Calculated properties

Calculations on gaseous OsI (name: osmium monoiodide) with binary-encounter-Bethe (BEB) theory on G0W0 levels//ωB97X-D3(BJ) (remark: not checked against measurements) yield a total electron-impact ionization cross section at 50 eV of 13.3 Å², a total electron-impact ionization cross section at 70 eV of 13.2 Å², a total electron-impact ionization cross section at 100 eV of 12.2 Å², a total electron-impact ionization cross section at 200 eV of 9.17 Å², a total electron-impact ionization cross section at 500 eV of 5.18 Å² and a total electron-impact ionization cross section at 1000 eV of 3.09 Å².

Calculations on [Sn(CH2N5)(OH)(H2O)2] in water (distorted seesaw, singlet, ligand bound by 1 ring N; ligand, in any protonation state: 5-aminotetrazolate) with B3LYP-D4/C-PCM with no outer waters yield a O-H bond length of the most positive H of 0.971 Å, a zero-point energy of 300.5 kJ/mol and a coordination number of Sn of 4.

Calculations on an In atom (bonded to 6 O; 3.99 Å from the defect) at interstitial H (charge +1; as a hydroxyl; nearest metals Ga at 2.2 Å, Ga at 2.4 Å, Ga at 2.7 Å, Ga at 2.7 Å and Ga at 2.8 Å) in amorphous indium gallium oxide with an atomic In:Ga ratio of 1:2 with LAK on r2SCAN geometries (remark: such values missed their lab check, which had only other elements; a learned potential made the glass; includes a lasting rearrangement of the glass) yield a quadrupole coupling C_Q of ¹¹⁵In of -270 MHz.

Calculations on an In atom (bonded to 5 O; to 6 O without the defect; 3.52 Å from the defect) at an O vacancy holding one H (charge -1; as H on metal; the missing O was bonded to 3 In; nearest metals In at 1.9 Å, In at 2.0 Å, In at 3.4 Å, In at 3.5 Å and Zn at 3.5 Å) in amorphous indium zinc oxide with an atomic In:Zn ratio of 5:1 with r2SCAN (remark: not checked against measurements; a learned potential made the glass; it may ionize in a larger cell; metals trap two of the electrons, and in HSE06 such forms are almost never as stable as charge +1; without the cell's charged background, about 0.2 eV higher per unit of positive charge; with the core hole its sign may differ) yield an initial-state In 1s binding-energy shift (relative to its element's mean in the defect-free film) of 0.00 eV and an initial-state In 1s binding-energy shift (relative to the same atom without the defect) of -0.04 eV.

Calculations on a Ge dangling bond (backed by three Ge) near the interface of GeO2 on Ge(001) (1.5 Å into the Ge from interface 2, total charge 0, reaction: Ge• + HCl → Ge-Cl + H) with HSE06 (remark: one path at one site in one model; an end point may not be fully relaxed; not checked against measurements) yield a reaction energy from separated reactants to separated products of 1.91 eV.

Calculations on a Ga atom (bonded to 4 O; 2.71 Å from the defect) at interstitial H (charge -1; as H on metal; nearest metals Ga at 1.7 Å, Ga at 1.8 Å, Ga at 2.7 Å, Ga at 3.2 Å and Ga at 3.2 Å) in amorphous indium gallium oxide with an atomic In:Ga ratio of 1:5 with HSE06 on r2SCAN geometries (remark: such values missed their lab check; a learned potential made the glass; usually not the lowest form at this charge; the sign means little, as η is near 1) yield a quadrupole coupling C_Q of ⁷¹Ga of 12.2 MHz.

With r2SCAN ΔSCF on HSE06 geometries, we obtain for an In atom (bonded to 6 O at 2.03 to 2.36 Å; bonded to the added O; 0.9 Å into the amorphous In3GaZn2O8 from the interface) at interstitial O (charge -2; 0.7 Å into the amorphous HfO2 from the interface) in a stack of a-HfO2/a-In3GaZn2O8 stack (remark: atoms' shifts narrowly missed their lab check; one small model of the interface; includes a wider rearrangement of the stack) a core-level In 3d binding-energy shift (relative to the mean line inside the amorphous In3GaZn2O8 without the defect) of -0.83 eV.

With r2SCAN with HSE06 band edges, we obtain for a P(Y) center in rhombohedral yttrium oxyfluoride (remark: such peaks were too low in GaN) an emission peak if radiative (hole capture at charge -2) of 3.69 eV.

Calculations on migration of the Mg(Be)–V(Be) pair in wurtzite beryllia (path: the lowest for long-range travel within one plane, charge -2) with HSE06 (remark: not checked against measurements) yield a migration barrier of 1.73 eV.

With PBEsol, we obtain for the band of the Si-O stretch of O bonded to Hf and Si (mixed with the Si-O stretch of OH bonded to Si; antisymmetric Hf-O stretch of O bonded to Hf and Si; the lower in wavenumber of 2 such; one mode per cell) at the reacting site after the step O-H* + O-HfBr3* → (O)2HfBr2* + HBr (earlier: HfBr4 binds at O-H and loses Br as HBr) on SiO2 (amorphous, surface OH: 4.1 nm⁻²) (cell area 1.5 nm²) (remark: not checked against measurements; one small patch, and a learned potential made the glass; the product may have lower forms; rough, from few k-points) an infrared intensity (per cell, summed over both in-plane directions) of 780 km/mol.

Calculations on La on Hf's site next to interstitial H in HfSiO4 (I41/amd) (charge +2, spin 1, about C1 symmetry, nucleus: O with 1 Si at 1.65 Å and 1 Hf at 2.09 Å, with the most spin) with r2SCAN on HSE06 geometries (remark: the defect's images may have set the spin's place; in a test radical the isotropic part was over 25% off the all-electron value) yield an isotropic ¹⁷O hyperfine coupling a of -40.4 MHz and an axial ¹⁷O hyperfine coupling b (A∥ = a + 2b) of -40.8 MHz.

Calculations on N on O's site near the interface of SiO2 on the polar faces of GaN (1.3 Å into the amorphous SiO2 from interface 1, the Ga face, (0001), of GaN against SiO2, at a site bonded to 1 Ga + 1 Si) with HSE06 (remark: one site in one model; includes a wider rearrangement of the stack; not converged with the cell's size; this method missed its lab check) yield an effective correlation energy U (charge +2) of -0.73 eV.